{"formula": "non-crystalline SiO2 with 4.1 F atoms per square nanometre", "case": "ligand transfer F* + BCl3 → Cl* + BFCl2, which hands Cl to a top Si atom (originally bonded to 3 O and 1 F), 1.45 nm² cell", "xc": "transition-state theory on r²SCAN+rVV10", "remark": "this method missed its lab check on barriers; one patch of a glass that a learned potential made", "base-10 logarithm of the forward rate per unoccupied site in s⁻¹, from the gas at 1 Torr, 150 °C": -13.2, "base-10 logarithm of the forward rate per unoccupied site in s⁻¹, from the gas at 1 Torr, 250 °C": -10.5, "base-10 logarithm of the forward rate per unoccupied site in s⁻¹, from the gas at 1 Torr, 350 °C": -8.7, "log10 of the first-order rate constant in s⁻¹ for reaction of the adsorbed reactant at 150 °C": -7.4, "log10 of the first-order rate constant in s⁻¹ for reaction of the adsorbed reactant at 250 °C": -3.8, "log10 of the first-order rate constant in s⁻¹ for reaction of the adsorbed reactant at 350 °C": -1.4}
{"formula": "decomposition of surface-bound C2H6 to 2 surface-bound CH3 fragments on aluminum/cobalt-terminated CoAl(110)", "xc": "harmonic transition-state theory on r²SCAN+rVV10//rev-vdW-DF2", "remark": "the same calculation in rev-vdW-DF2 missed its lab check on barriers; only an estimate, as no saddle converged; the slab's lower magnetic state isn't used", "log10 k_f(200 °C) in s⁻¹": -11.7, "log10 k_f(300 °C) in s⁻¹": -7.7, "log10 k_f(400 °C) in s⁻¹": -4.9, "log10 of the backward rate constant in site⁻¹ s⁻¹ at 300 °C and unit coverages": -11.4, "log10 of the reactive sticking probability at 300 °C": -19.6}